| formula | space group | system | theory | remark | lowest formation energy of an A_B + B_A antisite defect pair [eV] |
|---|---|---|---|---|---|
| cubic MgRhSb | F4̄3m | - | r2SCAN | - | 0.99 |
| monoclinic InAsTe₃ | P2₁/m | - | r2SCAN | - | -0.10 |
| chalcopyrite cadmium silicon arsenide | - | - | r2SCAN | - | 1.82 |
| rhombohedral silver chromium diselenide (AgCrSe₂) | R3m | - | r2SCAN | - | 2.03 |
| cubic Ni₆CuAl | Fm3̄m | elements: metals | r2SCAN | - | -0.27 |
| HfCoGe | Pnma | - | r2SCAN | - | 2.65 |
| HfMoN2 | Pmmn | elements: metals | r2SCAN | - | 0.56 |
| monoclinic YNb₃O₉ | C2/c | - | r2SCAN | - | 1.69 |
| isoferroplatinum (FePt₃) | - | elements: metals | PBEsol | - | 0.83 |
| orthorhombic Y₂Ni₂Al | Immm | elements: metals | r2SCAN | - | 1.06 |
| tetragonal Cu₂AlBSe₄ | I4̄ | - | r²SCAN+rVV10 | - | 0.31 |
| ZrSnO4 | P2/c | elements: metals | r2SCAN | - | 0.05 |
| monoclinic Cu₂SiS₃ | Cc | - | HSE06 | - | 2.49 |
| BaIr2B2 | I4/mmm | - | r2SCAN | another defect is cheaper | 4.10 |
| AgHg2GaS4 | I-42m | - | r2SCAN | - | 0.21 |
| orthorhombic RbNa₃Tl | Cmmm | - | r²SCAN+rVV10 | - | 0.19 |
| cubic AgCdSb | F4̄3m | - | r2SCAN | - | 0.36 |
| hexagonal ErRhIn | P6̄2m | elements: metals | LDA | - | 1.29 |
| rhombohedral Y₄AgSe₃ | R3̄m | elements: metals | r²SCAN+rVV10 | another defect is cheaper | 3.98 |
| orthorhombic KInSb₄ | Pnma | - | r²SCAN+rVV10 | - | 0.87 |
| hexagonal Bi₃OTe₃ | P6₃/m | - | r²SCAN+rVV10 | - | 1.31 |
| tetragonal Fe₃Co₄Ga | P4/mmm | - | r2SCAN | - | -0.07 |
| W3Si4 | I4/mmm | - | r2SCAN | - | 4.44 |
| orthorhombic SrCu₆Ga₆ | Immm | - | r2SCAN | - | 0.24 |
| orthorhombic Y₇Cu₂Te₂ | Imm2 | - | r2SCAN | - | 1.27 |
| trigonal MgZn₂N₂ | P3̄m1 | elements: metals | r2SCAN | - | 0.91 |
| NbCuSi | Pnma | elements: metals | r2SCAN | - | 1.72 |
| MnIr5 | C2/m | elements: metals | r2SCAN | - | -0.11 |
| tetragonal Zr₂Ni₂GaSb | I4̄2d | - | r²SCAN+rVV10 | - | 0.15 |
| LiGaO2 | Pna21 | elements: metals | r2SCAN | - | 2.07 |
| triclinic CsGeTaS₅ | P1̄ | elements: metals | r2SCAN | - | 1.28 |
| tetragonal LaCoAsH | P4/nmm | - | r2SCAN | another defect is cheaper | 3.78 |